Aurivillius-phase SBT (space group Cmc2_1), C_Bi, at the chemical-potential limit giving the lowest formation energy, Δμ(C) = -0.5 eV, Δμ(Bi) = 0 eV (elemental references); r2SCAN with HSE06 band edges (remark: not checked against measurements); formation energy with Fermi level at valence band top (charge +1): -0.45 eV; formation energy with Fermi level at valence band top (charge -1): 7.06 eV; formation energy with Fermi level in mid gap: 1.43 eV
rhombohedral bismuth(III) selenide, Gd_Bi, growth conditions Δμ_Gd = 0 eV and Δμ_Bi = 0 eV, measured from the elemental solids or gases; r2SCAN+rVV10 with HSE06 band edges (remark: the guest's 4f shell is frozen; not checked against measurements); formation energy with Fermi level at valence band top (charge +2): -3.29 eV; formation energy with Fermi level at valence band top (charge 0): -4.15 eV; formation energy with Fermi level in mid gap: -4.15 eV
cubic ordered Mg0.75Cd0.25Te (space group P-43m), Ta_i, ordered alloy, at the chemical-potential limit that minimizes the defect formation energy, μ_Ta = 0 eV referenced to the element; r2SCAN+rVV10 with HSE06 band edges (remark: a lower state may be missing; an unsure finite-size correction; not checked against measurements); formation energy with Fermi level at valence band top (charge +5): 1.38 eV; formation energy with Fermi level at valence band top (charge +3): 0.76 eV
Zn4SeS3 (space group P-43m), interstitial Ta, an ordered alloy, in the growth that favours it most, with chemical potentials relative to the elements of -0.25 eV for Ta; r2SCAN with HSE06 band edges (remark: a lower state may be missing; an unsure finite-size correction; not checked against measurements); formation energy with Fermi level at valence band top (charge +5): 0.33 eV; formation energy with Fermi level at valence band top (charge +4): 0.50 eV; formation energy with Fermi level at valence band top (charge +3): 0.40 eV
monoclinic Al7BN8 (space group Cm), Re_B, ordered alloy, chemical potentials referenced to the elemental phases; hybrid DFT (HSE06) (remark: a hybrid suits this metal reservoir poorly; not checked against measurements); formation energy with Fermi level at valence band top (charge 0): 3.79 eV; formation energy with Fermi level at valence band top (charge -1): 7.75 eV; formation energy with Fermi level at valence band top (charge -2): 12.25 eV
monoclinic ordered Sc0.125Al0.875N (space group Cm), Si_i, ordered alloy, at the chemical-potential limit that minimizes the defect formation energy, μ_Si = 0 eV referenced to the element; r2SCAN with HSE06 band edges (remark: a lower state may be missing; not checked against measurements); formation energy with Fermi level at valence band top (charge 0): 7.60 eV
cubic ordered In0.25Al0.75As (space group P-43m), Nb_Al, chemically ordered alloy, growth conditions giving the lowest formation energy, Δμ(Nb) = -0.8 eV, Δμ(Al) = -0.47 eV with respect to elemental Nb and Al; r2SCAN with HSE06 band edges (remark: not checked against measurements); formation energy with Fermi level at valence band top (charge +2): 1.33 eV; formation energy with Fermi level at valence band top (charge +1): 1.55 eV; formation energy with Fermi level at valence band top (charge 0): 2.36 eV; formation energy with Fermi level at valence band top (charge -1): 4.44 eV; formation energy with Fermi level at valence band top (charge -2): 7.12 eV; formation energy with Fermi level at valence band top (charge -3): 9.71 eV
monoclinic YAl3N4 (space group Cm), K_Al, ordered alloy, substitution at a 2a site surrounded by 4 nitrogen atoms on average 1.95 Å away, grown to best favour this substitution, with potassium and aluminum chemical potentials of 0 and -2.23 eV referenced to the pure elements; r2SCAN with HSE06 band edges (remark: the host itself is unstable; the chemical potentials are unsure; an unsure finite-size correction; not checked against measurements); formation energy with Fermi level at valence band top (charge +4): -0.89 eV; formation energy with Fermi level at valence band top (charge +3): 0.21 eV
B-Ta2O5 (space group C2/c), Pd on Ta's site, in the growth that favours it most, with chemical potentials relative to the elements of -0.08 eV for Pd and -8.07 eV for Ta; r2SCAN with HSE06 band edges (remark: not checked against measurements); formation energy with Fermi level at valence band top (charge +1): 2.34 eV; formation energy with Fermi level at valence band top (charge 0): 3.25 eV; formation energy with Fermi level at valence band top (charge -1): 4.55 eV; formation energy with Fermi level at valence band top (charge -2): 7.26 eV; formation energy with Fermi level at valence band top (charge -3): 10.24 eV; formation energy with Fermi level at valence band top (charge -4): 14.58 eV
cubic ordered Mg0.125Zn0.875Se (space group F-43m), Cr_Mg, chemically ordered alloy, growth conditions giving the lowest formation energy, Δμ(Cr) = 0 eV, Δμ(Mg) = -1.47 eV with respect to elemental Cr and Mg; r2SCAN with HSE06 band edges (remark: not checked against measurements); formation energy with Fermi level at valence band top (charge +2): -0.35 eV; formation energy with Fermi level at valence band top (charge +1): -0.16 eV; formation energy with Fermi level at valence band top (charge 0): 0.78 eV; formation energy with Fermi level at valence band top (charge -1): 2.97 eV; formation energy with Fermi level in mid gap: 0.78 eV
tetragonal ordered Ga0.5Al0.5Sb (space group P-4m2), Zr_Ga, chemically ordered alloy, growth conditions giving the lowest formation energy, Δμ(Zr) = -1.65 eV, Δμ(Ga) = -0.2 eV with respect to elemental Zr and Ga; r2SCAN+rVV10 with HSE06 band edges (remark: not checked against measurements); formation energy with Fermi level at valence band top (charge +1): 1.94 eV; formation energy with Fermi level at valence band top (charge 0): 2.60 eV; formation energy with Fermi level at valence band top (charge -1): 3.83 eV; formation energy with Fermi level at valence band top (charge -2): 5.38 eV; formation energy with Fermi level in mid gap: 2.49 eV
ZrSiO4 (space group I41/amd), Li on Si's site, in the growth that favours it most, with chemical potentials relative to the elements of -3 eV for Li and -7.11 eV for Si; r2SCAN with HSE06 band edges (remark: an unsure finite-size correction; not checked against measurements); formation energy with Fermi level at valence band top (charge -3): 11.71 eV; formation energy with Fermi level in mid gap: 2.04 eV
tetragonal ordered Mg0.5Zn0.5Se (space group P-4m2), Be_Zn, chemically ordered alloy, growth conditions giving the lowest formation energy, Δμ(Be) = -1.81 eV, Δμ(Zn) = -1.59 eV with respect to elemental Be and Zn; r2SCAN+rVV10 with HSE06 band edges (remark: not checked against measurements); formation energy with Fermi level at valence band top (charge +2): 0.71 eV; formation energy with Fermi level at valence band top (charge 0): 0.26 eV; formation energy with Fermi level in mid gap: 0.26 eV
cubic scandia (space group Ia-3), vanadium dopant on a scandium site, substituting at Wyckoff site 24d with 6 O around it at a mean 2.12 Å, best-case growth environment for doping, V and Sc chemical potentials -0.57 and -3.55 eV versus their elemental reservoirs; r2SCAN with HSE06 band edges (remark: not checked against measurements); formation energy with Fermi level at valence band top (charge +2): -4.67 eV; formation energy with Fermi level at valence band top (charge +1): -2.56 eV; formation energy with Fermi level at valence band top (charge 0): 0.26 eV; formation energy with Fermi level at valence band top (charge -1): 4.68 eV; formation energy with Fermi level in mid gap: 0.26 eV
MgZnO2 (space group Pmc21), interstitial Co, an ordered alloy, in the growth that favours it most, with chemical potentials relative to the elements of 0 eV for Co; r2SCAN with HSE06 band edges (remark: a lower state may be missing; an unsure finite-size correction; not checked against measurements); formation energy with Fermi level at valence band top (charge +3): -2.15 eV; formation energy with Fermi level at valence band top (charge +2): -1.84 eV; formation energy with Fermi level in mid gap: 2.03 eV
cubic ordered AlSb0.125As0.875 (space group F-43m), C_i, ordered alloy, at the chemical-potential limit that minimizes the defect formation energy, μ_C = 0 eV referenced to the element; r2SCAN with HSE06 band edges (remark: a lower state may be missing; not checked against measurements); formation energy with Fermi level at valence band top (charge +2): 3.67 eV; formation energy with Fermi level at valence band top (charge +1): 3.54 eV; formation energy with Fermi level at valence band top (charge 0): 3.90 eV; formation energy with Fermi level at valence band top (charge -1): 5.38 eV; formation energy with Fermi level at valence band top (charge -2): 6.99 eV; formation energy with Fermi level in mid gap: 3.90 eV
tetragonal ordered In0.5Al0.5P (space group P-4m2), Mn_Al, at the chemical-potential limit giving the lowest formation energy, Δμ(Mn) = -0.71 eV, Δμ(Al) = -0.98 eV (elemental references); r2SCAN with HSE06 band edges (remark: not converged with the cell's size; not checked against measurements); formation energy with Fermi level at valence band top (charge +1): 0.89 eV
rhombohedral BTO (space group R3m), Sn_Ba, at the chemical-potential limit giving the lowest formation energy, Δμ(Sn) = 0 eV, Δμ(Ba) = -4.09 eV (elemental references); r2SCAN with HSE06 band edges (remark: not checked against measurements); formation energy with Fermi level at valence band top (charge +2): -2.58 eV; formation energy with Fermi level at valence band top (charge +1): -0.81 eV; formation energy with Fermi level at valence band top (charge 0): 0.88 eV; formation energy with Fermi level in mid gap: 0.88 eV
cubic ordered In0.25Al0.75P (space group P-43m), Bi_In, chemically ordered alloy, growth conditions giving the lowest formation energy, Δμ(Bi) = 0 eV, Δμ(In) = -0.76 eV with respect to elemental Bi and In; r2SCAN with HSE06 band edges (remark: not checked against measurements); formation energy with Fermi level at valence band top (charge +2): -0.24 eV; formation energy with Fermi level at valence band top (charge +1): 0.41 eV; formation energy with Fermi level at valence band top (charge 0): 1.68 eV; formation energy with Fermi level at valence band top (charge -1): 4.30 eV; formation energy with Fermi level at valence band top (charge -2): 6.97 eV; formation energy with Fermi level in mid gap: 1.61 eV
α-beryllia, Pt_i, atoms exchanged with reservoirs of the pure elements; hybrid DFT (HSE06) (remark: a lower state may be missing; a hybrid suits this metal reservoir poorly; not checked against measurements); formation energy with Fermi level at valence band top (charge 0): 11.42 eV; formation energy with Fermi level at valence band top (charge -2): 25.01 eV; formation energy with Fermi level at valence band top (charge -4): 42.23 eV
alpha-gallium(III) oxide, Pd_i, best-case growth conditions for incorporation, μ_Pd = 0 eV with the elemental standard state as zero; r2SCAN with HSE06 band edges (remark: a lower state may be missing; not checked against measurements); formation energy with Fermi level at valence band top (charge +2): -0.18 eV; formation energy with Fermi level at valence band top (charge +1): 3.21 eV; formation energy with Fermi level at valence band top (charge 0): 6.73 eV; formation energy with Fermi level in mid gap: 4.46 eV
B-niobium(V) oxide (space group C2/c), K_Nb, at the chemical-potential limit giving the lowest formation energy, Δμ(K) = -3.55 eV, Δμ(Nb) = -7.36 eV (elemental references); r2SCAN with HSE06 band edges (remark: not converged with the cell's size; not checked against measurements); formation energy with Fermi level at valence band top (charge -2): 10.20 eV; formation energy with Fermi level at valence band top (charge -3): 13.07 eV; formation energy with Fermi level at valence band top (charge -4): 14.40 eV; formation energy with Fermi level in mid gap: 6.14 eV
CaF2 (space group Fm-3m), Nb on Ca's site, in the growth that favours it most, with chemical potentials relative to the elements of 0 eV for Nb and -4.25 eV for Ca; r2SCAN with HSE06 band edges (remark: an unsure finite-size correction; not checked against measurements); formation energy with Fermi level at valence band top (charge +3): -13.28 eV
cubic ordered Ga0.875Al0.125As (space group F-43m), Rh_Al, chemically ordered alloy, growth conditions giving the lowest formation energy, Δμ(Rh) = -1.3 eV, Δμ(Al) = -1.03 eV with respect to elemental Rh and Al; r2SCAN with HSE06 band edges (remark: a lower state may be missing; not checked against measurements); formation energy with Fermi level at valence band top (charge +1): 2.04 eV; formation energy with Fermi level at valence band top (charge 0): 2.62 eV; formation energy with Fermi level in mid gap: 2.62 eV
zinc blende boron phosphide (space group F-43m), Gd_B, at the chemical-potential limit giving the lowest formation energy, Δμ(Gd) = -3.63 eV, Δμ(B) = -0.9 eV (elemental references); r2SCAN with HSE06 band edges (remark: not converged with the cell's size; the guest's 4f shell is frozen; not checked against measurements); formation energy with Fermi level at valence band top (charge +2): 8.00 eV; formation energy with Fermi level at valence band top (charge +1): 7.88 eV; formation energy with Fermi level at valence band top (charge 0): 8.38 eV; formation energy with Fermi level in mid gap: 8.38 eV
ferroelectric LiNbO3 (space group R3c), K on Nb's site, in the growth that favours it most, with chemical potentials relative to the elements of -2.87 eV for K and -7.72 eV for Nb; r2SCAN with HSE06 band edges (remark: not converged with the cell's size; not checked against measurements); formation energy with Fermi level at valence band top (charge -2): 10.99 eV; formation energy with Fermi level at valence band top (charge -3): 13.43 eV; formation energy with Fermi level at valence band top (charge -4): 15.37 eV; formation energy with Fermi level in mid gap: 5.31 eV
rhombohedral molybdenum disulphide, I_S, at the 3a Wyckoff position, CN = 3 (Mo), d_avg = 2.40 Å, growth conditions most favourable for incorporation, Δμ(I) = -1.06 eV, Δμ(S) = -1.49 eV, zero = pure element; r2SCAN+rVV10 with HSE06 band edges (remark: not converged with the cell's size; not checked against measurements); formation energy with Fermi level at valence band top (charge +1): 1.14 eV; formation energy with Fermi level at valence band top (charge 0): 2.16 eV; formation energy with Fermi level at valence band top (charge -1): 3.49 eV; formation energy with Fermi level in mid gap: 1.85 eV
zinc blende ZnS (space group F-43m), Er_Zn, at the chemical-potential limit giving the lowest formation energy, Δμ(Er) = -2.94 eV, Δμ(Zn) = 0 eV (elemental references); r2SCAN with HSE06 band edges (remark: the guest's 4f shell is frozen; not checked against measurements); formation energy with Fermi level at valence band top (charge +1): -0.56 eV; formation energy with Fermi level at valence band top (charge -1): 6.25 eV; formation energy with Fermi level in mid gap: 1.13 eV
ordered Hf0.5Zr0.5O2 (space group Cmmm), W_Hf, at the chemical-potential limit giving the lowest formation energy, Δμ(W) = 0 eV, Δμ(Hf) = -5.11 eV (elemental references); r2SCAN with HSE06 band edges (remark: the host itself is unstable; the chemical potentials are unsure; not checked against measurements); formation energy with Fermi level at valence band top (charge -4): 20.39 eV
2H-molybdenum ditelluride, Fe_i, best-case growth conditions for incorporation, μ_Fe = 0 eV with the elemental standard state as zero; r2SCAN+rVV10 with HSE06 band edges (remark: a lower state may be missing; the defect may not keep this charge in a larger cell; not checked against measurements); formation energy with Fermi level at valence band top (charge -2): 4.30 eV
cubic dysprosia, Sb_Dy, at the 8a Wyckoff position, CN = 6 (O), d_avg = 2.28 Å, growth conditions most favourable for incorporation, Δμ(Sb) = 0 eV, Δμ(Dy) = -5.45 eV, zero = pure element; r2SCAN with HSE06 band edges (remark: the guest's 4f shell is frozen; not checked against measurements); formation energy with Fermi level at valence band top (charge +1): -1.24 eV; formation energy with Fermi level at valence band top (charge 0): 1.54 eV; formation energy with Fermi level in mid gap: 0.67 eV
HfSiO4 (space group I41/amd), vanadium (V, which isn't a vacancy) on Si's site, in the growth that favours it most, with chemical potentials relative to the elements of -3.99 eV for V and -5.39 eV for Si; r2SCAN with HSE06 band edges (remark: not checked against measurements); formation energy with Fermi level at valence band top (charge +1): -2.64 eV; formation energy with Fermi level at valence band top (charge 0): 0.89 eV; formation energy with Fermi level at valence band top (charge -1): 5.28 eV; formation energy with Fermi level at valence band top (charge -2): 11.82 eV; formation energy with Fermi level in mid gap: 0.89 eV